DFT results

compound  symmetry  functional  result
Sb2SeS2  R-3m  HSE06+D3  energy of formation -0.21 eV/atom
monoclinic Pd5Se2  C2/c, #15  r2SCAN  phonon-limited resistivity at 300 K along the best direction in r2SCAN 92.53 μΩ cm